First-principles data

β-Si3N4(0001) (NH2: 6.0 nm⁻², NH: 6.0 nm⁻²), etch step (*N)2(*NH)Si(SH) + HF(g) + H2O(g) → (*N)2SiF(SH) + *NH2 + H2O(g) (HF breaking the Si-N back bond (to *NH), with H2O as the proton's relay), periodic slab with a lateral area of 1.50 nm² by r²SCAN+rVV10 (remark: the path runs on past a lower adduct) => Si–F distance of the newly created bond at the product geometry 1.67 angstrom, N–H distance of the newly created bond at the product geometry 1.00 angstrom
Si(100)-(2×1):F with one F on each dimer atom, etch step (*O)(*Si)(*SiF)SiF + F(g) → (*O)(*Si)SiF2 + *SiF• (F• breaking the Si-Si dimer bond; O inserted in one of its back bonds), lateral cell area of 1.18 nm² by r²SCAN+rVV10 => equilibrium length of the newly formed Si-F bond in the optimized product structure 1.58 angstrom